Calculated properties

A surface O atom (bonded to H and Al, and to Ga of the adsorbate; 0.6 Å below the adsorbate-free surface's top heavy atom) beside intact adsorbed GaEt3 on amorphous Al2O3 bearing 7.2 OH groups per square nanometer (coverage 0.90 per nm²) was studied in r²SCAN+rVV10 (remark: one small patch, and a learned potential made the glass; the surface is metastable, as it has a lower form), where its bond length O-H equals 0.96 Å, its bond length O-Al equals 1.83 Å and its bond length O-Ga (to the adsorbate) equals 2.07 Å. Boron incorporated on the cadmium sublattice in wurtzite CdSe [P63mc, #186] was studied in DD-RSH-CAM + a hydrogenic model with r²SCAN's band mass (remark: spin-orbit coupling matters here, and is left out; this method missed its lab check), where its transition level above valence band (+1/0) equals 2.09 eV and its transition level below conduction band (+1/0) equals 0.02 eV. Within r²SCAN+rVV10, the reaction O(g) → O(surface) on 4H-SiC(0001), with one H on each top Si atom, after adsorbing 1.0 O per nm² (0.98 nm² cell) (remark: this method missed its lab check on metals; on the hexagonally stacked one of this polytype's two terraces) is found to have a mean reaction energy (from zero up to this coverage) of -6.29 eV. Within a mean-field microkinetic model on optB88-vdW//rev-vdW-DF2 (worse than guessing on published processes), [RhCl(CO)2]2 + (CH3)3CNH2 thermal ALD of Rh on an Rh(111) substrate (doses: 10 Pa for 2 s then 100 Pa for 10 s, with 5 s purges) (remark: this model missed its lab check; the model has no sink for the precursor's carbon, so any that stays limits growth; unlimited, CVD-like growth from an endless supply of gas) is found to have a net Rh growth per cycle (300 °C) of 3.9 atoms/nm². An O atom (bonded to 2 In, 1 Ga and 1 Zn; 3.30 Å from the defect) at an O vacancy (charge +2; the missing O was bonded to 2 In and 1 Ga; nearest metals In at 2.2 Å, Ga at 2.3 Å, In at 2.4 Å, In at 3.3 Å and Ga at 3.6 Å) in underdense amorphous InGaZnO4 of density 5.53 g/cm³ was studied in LAK on r²SCAN geometries (remark: such values missed their lab check; a learned potential made the glass; the sign means little, as η is near 1), where its quadrupole coupling C_Q of ¹⁷O equals -2.79 MHz. Ga6 Y1 [P4/nbm, #125] (r2SCAN structure) was studied in PBEsol + Boltzmann transport with a constant mean free path (remark: not checked against measurements), where its transverse orbital magnetoresistance Δρ/ρ (averaged over three axes, with field times mean free path at 100 T nm) equals 4.0 %, its transverse orbital magnetoresistance Δρ/ρ (averaged over three axes, with field times mean free path at 1000 T nm) equals 110 %, its longitudinal orbital magnetoresistance Δρ/ρ (averaged over three axes, with field times mean free path at 100 T nm) equals 0.60 % and its longitudinal orbital magnetoresistance Δρ/ρ (averaged over three axes, with field times mean free path at 1000 T nm) equals 7.4 %. Within r²SCAN+rVV10, the band of the Si-O stretch of OH bonded to Hf and Si (mixed with the motion of the slab's own bonds; one mode per cell) at the reacting site before the step Hf-O-H* + ZrCl4 → Hf-O-ZrCl3* + HCl (earlier: HfCl4 binds at O-H and loses Cl as HCl, then H2O replaces the grafted group's Cl with OH, releasing HCl (three times)) on α-cristobalite SiO2(101) with a single-silanol density of 4.9 nm⁻² (1.6 nm² cell) is found to have a mean length of the stretching bonds of 1.668 Å, a Cartesian force constant between the bond's two atoms (along the bond) of 19.9 eV/Å² and a share of the named motion in the band of 41 %. Within r²SCAN+rVV10, SiCl4 adsorbed on bare Ti-terminated TiN(111) (coverage 1.08 per nm², reacted: split into SiCl (on Ti) and 3 × Cl (on Ti), 3 Si-Cl bonds opened) (remark: this method missed its lab check; the slab's magnetism is unchecked; the slab's magnetism is probably much exaggerated; other products may be lower) is found to have a reactive adsorption energy from the gas (negative if exothermic) of -8.24 eV.